Task: estimate the DFT (LDA) result for 2H-indium arsenide (+1% equibiaxial strain in (11$\bar{2}$0), other strain components zero).
Answer: E$_{strain}$ 2.354 meV atom⁻¹ and mean in-plane stress σ$_∥$ (positive = tensile) 1.337 GPa

Q: What does GFN1-xTB (tight binding) give for In$_4$Ga$_3$AlN$_8$ (Pm) (-2% (001) biaxial strain)?
A: The E$_{strain}$ is 4.899 meV atom⁻¹ and the mean in-plane stress σ$_∥$ (positive = tensile) is -2.697 GPa.

Q: What does rigid-ion Morse (force field) give for Li$_4$SiGeO$_6$ (Cm) (-2.4% strain applied along the [001] axis)?
A: The E$_{strain}$ is 1.983 meV atom⁻¹ and the σ$_{uniaxial}$ (tensile > 0) is -2.438 GPa.

Task: estimate the DFT-PBEsol result for an ultrathin sheet of GeSb$_2$Se$_2$Te$_2$ (biaxial in-plane strain ε = +0.75%).
Answer: E$_{strain}$ 0.785 meV atom⁻¹ and average in-plane stress (tensile positive) 0.855 N/m

Task: estimate the rigid-ion Morse (force field) result for Si$_2$GeO$_6$ (C222) (-1.6% (001) biaxial strain).
Answer: E$_{strain}$ 3.157 meV atom⁻¹ and mean in-plane stress σ$_∥$ (positive = tensile) -2.133 GPa

Task: estimate the PET-OMAD-S (machine-learned potential) result for Ti$_4$Fe$_2$O (C2/m) (+0.5% (001) biaxial strain).
Answer: E$_{strain}$ 0.457 meV atom⁻¹ and mean in-plane stress σ$_∥$ (positive = tensile) 1.289 GPa

Q: What does GFN1-xTB (tight binding) give for ordered Ga$_{0.75}$Al$_{0.25}$As (Pmm2) (+2% equibiaxial strain in (100), other strain components zero)?
A: The E$_{strain}$ is 6.847 meV atom⁻¹ and the mean in-plane stress σ$_∥$ (positive = tensile) is 2.333 GPa.

Task: estimate the SevenNet-l3i5 (machine-learned potential) result for Co$_3$NiSi$_8$ (I4/mmm) (+2.25% (001) biaxial strain).
Answer: E$_{strain}$ 5.201 meV atom⁻¹ and mean in-plane stress σ$_∥$ (positive = tensile) 2.996 GPa

Task: estimate the SevenNet-l3i5 (machine-learned potential) result for LaYTa$_2$O$_8$ (P2) (+0.8% (001) biaxial strain).
Answer: E$_{strain}$ 1.012 meV atom⁻¹ and mean in-plane stress σ$_∥$ (positive = tensile) 1.488 GPa

Task: estimate the PBE+D3(BJ) result for InGaSSe (P3m1) (+3% biaxial strain in the (0001) plane).
Answer: E$_{strain}$ 12.39 meV atom⁻¹ and mean in-plane stress σ$_∥$ (positive = tensile) 2.557 GPa

Task: estimate the DFT-PBEsol result for wurtzite gallium phosphide (-2.4% strain applied along the [0001] axis).
Answer: E$_{strain}$ 6.773 meV atom⁻¹ and σ$_{uniaxial}$ (tensile > 0) -4.409 GPa

Task: estimate the SevenNet-l3i5 (machine-learned potential) result for VAu$_4$ (I4/m) (-1.2% (110) biaxial strain).
Answer: E$_{strain}$ 1.465 meV atom⁻¹ and mean in-plane stress σ$_∥$ (positive = tensile) -1.102 GPa